[GW (G0W0@PBE)] ordered AlP0.5As0.5 (space group #115): calculated electronic band gap = 2.1 eV
[r²SCAN] ordered Mg0.4Hg0.2Zn0.4O (space group #160): calculated smallest valence-to-conduction band gap at the same k-point = 0.335 eV